Computed values

Task: estimate the PET-MAD result for orthorhombic TaW₃B₄(111) surface in Pmm2, #25.
Answer: MLIP molecular adsorption energy of H₂ (MLIP-relaxed structures) -0.71 eV

Q: What does PET-MAD give for orthorhombic MnCoB₃(131) surface in Cmcm, #63?
A: The MLIP molecular adsorption energy of H₂ (MLIP-relaxed structures) is -0.28 eV.